Within LAK on r2SCAN geometries, an In atom (bonded to 6 O; 2.61 Å from the defect) at interstitial H (charge -1; as a hydroxyl; nearest metals In at 2.6 Å, Zn at 2.7 Å, In at 2.7 Å, Ga at 3.0 Å and Ga at 3.1 Å) in amorphous InGaZnO4 of low density (4.75 g/cm³) (remark: such values missed their lab check, which had only other elements; a learned potential made the glass; metals trap two of the electrons, and in HSE06 such forms are almost never as stable as charge +1) is found to have an indium-115 quadrupolar coupling C_Q of 272 MHz.

An In atom (bonded to 6 O; 3.09 Å from the defect) at interstitial H (charge -1; as a hydroxyl; nearest metals Zn at 2.3 Å, Zn at 2.5 Å, In at 2.5 Å, In at 2.8 Å and Ga at 3.0 Å) in amorphous In-Ga-Zn-O (In:Ga:Zn = 3:1:1) was studied in HSE06 on r2SCAN geometries (remark: such values missed their lab check, which had only other elements; a learned potential made the glass; metals trap two of the electrons, and in HSE06 such forms are almost never as stable as charge +1; includes a lasting rearrangement of the glass), where its indium-115 quadrupolar coupling C_Q equals -194 MHz.

An In atom (bonded to 6 O at 2.06 to 2.31 Å) in non-crystalline In$_2$O$_3$ (melt-quench model no. 3, without defects) was studied in LAK on r2SCAN geometries (remark: such values missed their lab check, which had only other elements; a learned potential made the glass), where its indium-115 quadrupolar coupling C_Q equals 274 MHz.

An In atom (bonded to 5 O at 2.02 to 2.25 Å) in amorphous In-Ga-Zn-O (In:Ga:Zn = 4:1:1) (melt-quench model no. 2, without defects) was studied in HSE06 on r2SCAN geometries (remark: such values missed their lab check, which had only other elements; a learned potential made the glass), where its indium-115 quadrupolar coupling C_Q equals -212 MHz.

Within LAK on r2SCAN geometries, an In atom (bonded to 7 O at 2.12 to 2.56 Å) in amorphous In-Ga oxide (In:Ga = 1:1) (defect-free, quenched sample 1) (remark: such values missed their lab check, which had only other elements; a learned potential made the glass) is found to have an indium-115 quadrupolar coupling C_Q of 110 MHz.

Within HSE06 on r2SCAN geometries, an In atom (bonded to 5 O; to 6 O without the defect; 2.84 Å from the defect) at an O vacancy (charge +2; the missing O was bonded to 4 In; nearest metals In at 2.1 Å, In at 2.2 Å, In at 2.4 Å, In at 2.8 Å and Zn at 3.0 Å) in amorphous indium zinc oxide with an atomic In:Zn ratio of 1:2 (remark: such values missed their lab check, which had only other elements; a learned potential made the glass; includes a lasting rearrangement of the glass) is found to have an indium-115 quadrupolar coupling C_Q of 181 MHz.

Within LAK on r2SCAN geometries, an In atom (bonded to 5 O; to 4 O without the defect; 2.66 Å from the defect) at interstitial H (charge -1; as a hydroxyl; nearest metals Zn at 2.6 Å, In at 2.6 Å, In at 2.7 Å, Ga at 3.0 Å and Ga at 3.1 Å) in amorphous In-Ga-Zn oxide (In:Ga:Zn = 1:3:2) (remark: such values missed their lab check, which had only other elements; a learned potential made the glass; metals trap two of the electrons, and in HSE06 such forms are almost never as stable as charge +1) is found to have an indium-115 quadrupolar coupling C_Q of -291 MHz.

An In atom (bonded to 6 O; 3.92 Å from the defect) at an O vacancy (charge 0; the missing O was bonded to 2 In, 1 Ga and 1 Zn; nearest metals In at 1.5 Å, In at 1.7 Å, Ga at 2.3 Å, Zn at 2.9 Å and Ga at 3.4 Å) in amorphous In-Ga-Zn oxide (In:Ga:Zn = 3:1:2) was studied in HSE06 on r2SCAN geometries (remark: such values missed their lab check, which had only other elements; a learned potential made the glass; includes a lasting rearrangement of the glass), where its indium-115 quadrupolar coupling C_Q equals 259 MHz.

An In atom (neighbours O at 2.07, 2.11, 2.11, 2.19 and 2.25 Å; nearest metal In at 3.16 Å; 2.31 Å from the defect) at an O vacancy (charge +2; the missing O was bonded to 3 In; nearest metals In at 2.2 Å, In at 2.3 Å, In at 2.3 Å, In at 3.6 Å and In at 3.6 Å) in amorphous indium gallium oxide with an atomic In:Ga ratio of 3:1 was studied in r²SCAN (remark: such values missed their lab check, which had only other elements; a learned potential made the glass), where its indium-115 quadrupolar coupling C_Q equals -177 MHz and its η (EFG) equals 0.68.